compound, symmetry, case, functional, remark, result
PtVMoSe6, -, "neutral Mo-on-Se antisite (next to 2 Mo and 1 Pt) in a sheet, 27-atom cell", PBEsol, doubtful, work function 5.22 eV
intermetallic Au2Zn3Sn2, #194, "substitutional gallium on the gold site (11-fold site), on 1 of 12 sublattice sites", optB88-vdW, -, D(E) averaged from about 0.4 eV below to about 0.4 eV above E_F 0.322 states/eV per atom
ruthenium iron phosphide (RuFeP4), #10, "(110)-oriented surface, 12.2 Å slab", r2SCAN, -, calculated bandgap energy 0.00 eV
RuNi3Al4, P4/mmm, "(110) surface, 4.2 Å film", PET-OMat-S (machine-learned potential), -, surface formation energy 1.76 J m⁻²
intermetallic Cs3RbK2Bi2, #156, "substitutional barium on the rubidium site, on 1 of 4 sublattice sites", PET-MAD-S 1.6+D3(BJ) (machine-learned potential), -, substitutional energy -0.47 eV
Al2S2Se, I41md, -, mBEEF, -, mean atomic volume 24.8 Å3/atom
Zr5Ga3, P63/mcm, -, r2SCAN+SOC, -, D(E) averaged from about 0.4 eV below to about 0.4 eV above E_F 0.864 states/eV per atom
PdAu4Ag4, I4/mmm, "(100) surface, 8.6 Å film", AM05, doubtful: it includes the strain energy of another functional's geometry, surface formation energy 1.51 J m⁻²
intermetallic HfTaAg, #129, -, HSE06, -, D(E) averaged from about 0.4 eV below to about 0.4 eV above E_F 0.657 states/eV per atom
C38-type manganese aluminum germanide, -, "substitutional copper on the manganese site, on 1 of 8 sublattice sites", PBEsol, -, substitutional energy 0.56 eV
aluminum chloride (AlCl3), -, "substitutional tin on the aluminum site in a sheet, on 1 of 8 sublattice sites", HSE06, -, E_vac − E_VBM 6.29 eV
ordered CdAs1.25P0.75, #1, -, HSE06, -, theoretical density 4.871 g/cm3; nearest-neighbor distance averaged over all atoms 2.404 Å; length of lattice vector a 5.444 Å; b 5.598 Å; unit cell dimension c 10.26 Å; average distance d_avg from P to the 2 nearest atoms 2.311 Å
sodium plutonium oxide (Na5PuO6), #12, "substitutional sulfur on the oxygen site (site 1 of 2), on 1 of 18 sublattice sites", PBEsol, -, length of lattice vector a 5.895 Å; b 10.04 Å; unit cell dimension c 5.810 Å; average distance from the dopant site to its nearest neighbor 2.491 Å; atomic volume change ΔΩ/Ω_0 4.218 %
Ca2SnGeTe4, #10, "substitutional antimony on the tin site, on 1 of 4 sublattice sites", HSE06, "doubtful: a hybrid seldom loses a moment, so this one has probably kept a false state from its start", calculated largest energy gap near the Fermi level 1.135 eV; calculated energy gap between occupied and unoccupied states 0.000 eV; net magnetic moment of the simulation cell (spin only) 0.000 Bohr magnetons; largest on-site spin moment 0.000 Bohr magnetons
intermetallic Hf2ZrNi, #62, -, PET-OMat-S (machine-learned potential), -, mean atomic volume 19.7 Å3/atom
Sc2O2ClBr, -, "substitutional tellurium on the bromine site in a sheet, on 1 of 4 sublattice sites", r2SCAN+D3(BJ), -, net magnetic moment of the simulation cell (spin only) 1 Bohr magnetons; largest on-site spin moment 0.591 Bohr magnetons
HfIr2Zn, Fm-3m, "(110) surface, 4.4 Å film", r2SCAN, -, work function 4.41 eV
HfTiSi2O8, #21, "neutral hafnium vacancy defect, supercell size: 48 atoms", MS0, -, net magnetic moment of the simulation cell (spin only) 4.001 Bohr magnetons; largest on-site spin moment 1.086 Bohr magnetons
Sc2SbSe, Pnma, "(100) surface, 16.9 Å film", HISS, -, D(E) averaged from about 0.2 eV below to about 0.2 eV above E_F 0.321 states/eV per atom
Ti3SiO, #63, "substitutional germanium on the silicon site, on 1 of 6 sublattice sites", PBEsol, -, D(E) averaged from about 0.4 eV below to about 0.4 eV above E_F 0.546 states/eV per atom
PdNi5Te4Se4, #44, -, HSE06, -, calculated bandgap energy 0.00 eV
MnCo3Ga2, Cmmm, "neutral Co vacancy (14-fold site), 24-atom cell, from the pure elements", r2SCAN, -, defect formation energy 0.59 eV
titanium monosilicide (TiSi), #65, "(010)-oriented surface, 6.2 Å slab", PET-OMat-S (machine-learned potential), -, surface formation energy 1.02 J m⁻²
zirconium rhenium sulfide (ZrReS4), #12, -, r2SCAN+rVV10, -, D(E) averaged from about 0.4 eV below to about 0.4 eV above E_F 0.399 states/eV per atom
strontium bismuth fluoride (SrBiF5), #15, "(110)-oriented surface, 8.4 Å slab", PBEsol, -, EA 2.04 eV
Fe5CoNi4, -, "(110) film, about 8 Å thick ({310} on the underlying tetragonal axes), with Pt for the outermost Fe", v2-sregTM, -, net magnetization 1.63 μB per atom
Cd8Se5Te3, P3m1, "neutral Cd vacancy (site 2 of 8), 48-atom cell", r2SCAN, -, mean outward NN displacement Δr around the defect -0.313 Å; maximum host-atom displacement Δr_max 0.325 Å
intermetallic MnFe2Ni, #166, -, PET-OMat-S (machine-learned potential), -, arithmetic mean of the Voigt and Reuss shear moduli 87.98 GPa; aggregate Young's modulus Y (VRH) 194.9 GPa; elastic modulus C11 230.2 GPa; elastic modulus C12 28.48 GPa; elastic modulus C13 -13.40 GPa; elastic modulus C33 281.9 GPa
Ca4YIn5, P4/mmm, "(110) surface, 10.7 Å film", r2SCAN, -, nearest-neighbor distance averaged over all atoms 3.271 Å; slab thickness d between the centres of the outermost atoms 8.684 Å; minimum distance between any two atoms 3.189 Å
La2Au4GaSi3, C222, "In substituting for Si (4-fold site), 1 in 9", r2SCAN, -, length of lattice vector a 6.190 Å; b 6.191 Å; unit cell dimension c 10.57 Å; average bond length at the dopant site (4 nearest neighbors) 2.758 Å; atomic volume change ΔΩ/Ω_0 1.687 %
intermetallic HfPt8(100), #139, 4.2 Å slab, r2SCAN, -, surface formation energy 2.33 J m⁻²
Sn3S5Se, #157, -, LDA, -, mean atomic volume 22.0 Å3/atom